DFT results

the gas-phase dissociative ionization e⁻ + AlMe2(OPh) → AlMe2⁺ + OPh + 2 e⁻ by B2GP-PLYP-D3(BJ)//ωB97X-D3(BJ) (remark: not checked against measurements; spin-contaminated) -> thermochemical reaction threshold ΔE(0 K) 10.66 eV
the gas-phase dissociative electron attachment e⁻ + S(O)H → SO + H⁻ by r2SCAN-D4//ωB97X-D3(BJ) (remark: not checked against measurements) -> thermochemical reaction threshold ΔE(0 K) 1.73 eV
Cu [Fm-3m], Mg_Cu-O_i pair, cell with 108 lattice sites, defect–defect distance 1.90 Å, 4 bridging host atoms, O 5-fold coordinated to Cu by r²SCAN -> change in relaxation volume upon pair formation -0.4 Å3, maximum displacement d_max of the host atoms 0.20 Å, Mg Bader charge 1.56 e, minimum Mg-Cu distance 2.51 Å, offset Δr(Mg) from the lattice site 0.15 Å, O Bader charge -1.25 e
gaseous SiFI, name: fluoroiodosilylene by ωB97M-V//ωB97X-D3(BJ) -> Si 3p character of the added electron's orbital in the geometry-optimised anion 86 %, I 5p character of the added electron's orbital in the geometry-optimised anion 7 %, F 2p character of the added electron's orbital in the geometry-optimised anion 5 %, rms radius of the added electron's orbital at the anion equilibrium geometry 2.0 Å
diamond-cubic Ge [Fd-3m], Cu on Ge's site, net spin 1 μB at charge -2 and 0 μB at charge -3 by HSE06 + one-dimensional multiphonon theory (remark: such values missed their lab check badly, and real capture can be far faster) -> electron capture cross-section σ_n at room temperature via direct multiphonon emission, defect charge q = -2 before capture 3e-18 cm², electron capture cross-section σ_n at 150 K via direct multiphonon emission, defect charge q = -2 before capture 7e-19 cm², electron capture cross-section σ_n at 450 K via direct multiphonon emission, defect charge q = -2 before capture 5.1e-18 cm², electron capture coefficient C_n at room temperature by direct multiphonon capture, initial charge state -2 7.7e-11 cm³/s, activation energy of the electron capture cross-section near 300 K, charge state -2 0.04 eV
exchange reaction Si(CH3)4(g) + Si2H6(g) → SiH(CH3)3(g) + CH3SiH2SiH3(g) by ωB97X-D3(BJ) -> entropy change from separated reactants to the transition state on the singlet potential energy surface at 298 K and 1 bar -155.2 J/(mol K), ΔZPVE from the separated reactants to the singlet TS 8.8 kJ/mol
a-Si3N4 surface bearing 4.3 NH2 groups and 4.3 NH groups per nm², reaction MoOF4 → MoOF3* + F* at a full inhibitor layer of acetic acid (bound by AcOH + NH2* → C2H3O2* + NH3; 4.3 per nm²), less one molecule per cell,, cell footprint 1.16 nm², gas pressure set to 10 Pa by transition-state theory on rev-vdW-DF2//r2SCAN+rVV10 (remark: not checked against measurements; from a constrained structure, not a true saddle; its edge-sharing tetrahedra may be unusually reactive; one patch of a glass that a learned potential made; the slab has a lower form; the true top may be higher; with estimated vibrations) -> log10 of the rate constant from the adsorbed state in s⁻¹ at 400 °C 4.6
elementary step CH3* + O* → CH2* + OH* on Rh(211) by RPBE//rev-vdW-DF2 -> activation barrier from reactants adsorbed at infinite separation 1.44 eV
amorphous In-Ga-Zn oxide (In:Ga:Zn = 3:1:1), Zn atom (neighbours O at 1.88, 1.90, 2.06 and 2.09 Å; H at 2.04 Å; nearest metal Zn at 2.76 Å; 2.04 Å from the defect) at interstitial H (charge 0; as H on metal; nearest metals Zn at 1.7 Å, Zn at 2.0 Å, In at 2.9 Å, In at 3.0 Å and In at 3.2 Å) by r²SCAN (remark: a learned potential made the glass; the structure isn't a minimum in HSE06; this form is never the stable one in HSE06) -> local s spin magnetization inside the PAW sphere -0.006 electrons, p contribution to the atom's net spin in its projector augmented-wave (PAW) sphere -0.003 electrons, d component of the site-projected spin magnetisation (PAW sphere) 0.018 electrons
rutile TiO2, stress-free, space group I212121, the ideal rutile cell's axes a ≤ b by PBEsol (remark: its symmetry isn't settled) -> lattice constant a 4.593 Å, b lattice parameter 4.593 Å, c lattice parameter 2.939 Å, unit-cell volume per formula unit (V/Z) 31.00 Å3
InGaZnO4 quenched into the amorphous state at 270 K ps⁻¹, O atom (bonded to 1 In, 1 Ga and 2 Zn at 1.86 to 2.22 Å), defect-free quenched configuration #6 by HSE06 on r2SCAN geometries (remark: such values missed their lab check; a learned potential made the glass) -> ¹⁷O quadrupole coupling C_Q (eQV_zz/h) 4.04 MHz
CO2(ads) → CO(ads) + O(ads) on Si-terminated TaSi2(10-12) by rev-vdW-DF2 (remark: this method missed its lab check; the surface itself rearranges) -> E_a from the adsorbed reactant 0.50 eV